Computed values

Sc2InAl2N5 in Imm2, (010) surface, 4.4 Å film
functional: HSE12
ionization energy: 4.8 eV

HfMnIrRh in F-43m, (110) surface, 6.6 Å film
functional: LDA
remark: doubtful: it includes the strain energy of another functional's geometry
surface energy: 2.5 J/m2

La2Ni2GeSi in P4mm, As substituting for Si, 1 in 4
functional: HISS
density of states within about 0.4 eV of the Fermi level: 0.401 states/eV per atom

SrB2S4 in Cc, Cl substituting for S (site 2 of 4), 1 in 24
functional: PBEsol
net spin moment of the cell: 1 μB
largest spin moment on one atom: 0.199 μB

MgAgPdZn in Pmmm, no. 47
functional: WC
density of states within about 0.4 eV of the Fermi level: 0.335 states/eV per atom

Ac$_2$O$_2$BrCl in P4mm, no. 99
functional: r2SCAN
highest zone-centre vibration of the computed cell: 492.4 cm⁻¹
energy of mixing from AcOBr and AcOCl in the P4/nmm structure: 4.990 meV/atom

CaLa$_2$ZrO$_6$ in P2$_1$/c, no. 14, (010) face, 12.0 Å thick layer
functional: PBEsol
surface energy: 1.0 J/m2

orthorhombic barium vanadium sulfide
functional: r2SCAN
remark: doubtful: this method may have relaxed the cell to another structure than the given one
largest spin moment on one atom: 0.968 μB

Ba$_2$PdSn$_6$ in P$\bar{3}$m1, no. 164, (10$\bar{1}$0) face, 17.8 Å thick layer
functional: HSE06
work function: 3.0 eV

TiPdP in Pnma, no. 62, (001) face, 10.9 Å thick layer
functional: PBEsol
mean distance to the nearest neighbour: 2.434 Å
distance between the film's outermost nuclei: 9.436 Å
shortest distance between two atoms: 2.351 Å

Ag$_5$Al$_4$ in I4/mmm, no. 139, (110) face, 12.3 Å thick layer
functional: r2SCAN
remark: doubtful
density of states within about 0.2 eV of the Fermi level: 0.267 states/eV per atom

BaCa$_2$Mg$_2$Sn$_2$ in R$\bar{3}$m, no. 166, substitutional Zn impurity at the Mg site (Zn$_{\mathrm{Mg}}$), sublattice concentration 1/8
functional: PBEsol
density of states within about 0.4 eV of the Fermi level: 0.255 states/eV per atom

HfIr$_2$In in I4/mmm, no. 139
functional: PET-MAD-S 1.6 (machine-learned potential)
elastic constant C44: 108.9 GPa
Poisson's ratio (Hill average): 0.286
longitudinal speed of sound in a polycrystal: 4.529 km/s
transverse speed of sound in a polycrystal: 2.480 km/s
elastic Debye temperature: 321.1 K

A15 Nb$_3$Au, substitutional Ir impurity at the Nb site (Ir$_{\mathrm{Nb}}$), sublattice concentration 1/24
functional: r2SCAN
substitution energy: -0.7 eV

Hg3Zn5S7Se in P3m1, neutral Hg vacancy (site 3 of 3), 48-atom cell
functional: r2SCAN
mean outward shift of the defect site's first shell of neighbours: -0.278 Å
largest shift of a host atom: 0.305 Å

wurtz-stannite MgCu$_2$SiS$_4$, substitutional Hf impurity at the Cu site (Hf$_{\mathrm{Cu}}$), sublattice concentration 1/8
functional: PBEsol
substitution energy: 1.5 eV